Calculations on tetragonal CdPb4S3Se2 in I4mm with PET-MAD-S 1.6 (machine-learned potential) yield an atomic volume of 27 Å³/atom.
Calculations on Lu3NiGa2In3 in P-62m with DFT-PBEsol yield an atomic volume of 20 Å³/atom.
With DFT-r2SCAN, we obtain for MgCd2S2Te in Cm an atomic volume of 28 Å³/atom.
With DFT-PBEsol, we obtain for Co2Sn3 in P63/mmc an atomic volume of 18 Å³/atom.